| crystal | space group | system | theory | height of F above the film's highest atom [Å] | shortest distance from adsorbed F to Pt [Å] |
|---|---|---|---|---|---|
| Pt | Fm-3m | suspended (111)-oriented film, 1.13 nm in thickness,, 5 atomic layers, with 7.5 F atoms/nm² adsorbed in an ordered layer on the top face | DFT (PBEsol) | 1.93 | 1.93 |